Calculated properties

According to r²SCAN, a Ga atom (neighbours O at 1.92, 1.94 and 1.96 Å; nearest metal Zn at 3.09 Å; 1.81 Å from the defect) with the most spin in its sphere at an O vacancy holding one H (charge 0; as H on metal; the missing O was bonded to 2 Ga and 1 Zn; nearest metals Ga at 1.8 Å, Ga at 2.0 Å, Zn at 2.3 Å, In at 3.4 Å and In at 3.9 Å) in underdense amorphous InGaZnO4 of density 5.24 g/cm³ (remark: not checked against measurements; a learned potential made the glass; it may ionize in a larger cell; this method's Ga and In couplings were 30 to 70% too small in two measured radicals; the isotropic part lacks core polarization; this form is never the stable one in HSE06) has an isotropic hyperfine coupling a_iso of gallium-69 of 3969 MHz, a principal value of A(⁶⁹Ga) with the smallest magnitude of 3903 MHz, a ⁶⁹Ga HFC tensor principal value of intermediate magnitude of 3906 MHz and a ⁶⁹Ga hyperfine tensor eigenvalue of greatest magnitude of 4097 MHz.
According to HSE06 on r2SCAN+rVV10 geometries, a free-standing (100) slab of monoclinic (P21/c) HfO2 with 6 cation layers (2 H2O adsorbed on each surface per 27 Å² cell) (remark: the same calculation in r2SCAN+rVV10 missed its lab check) has an E_surf (mean of both faces, relative to the crystal and free H2O at 0 K) of -0.01 J m-2 and a reaction energy per H2O taken up by the bare film (negative if exothermic) of -1.555 eV.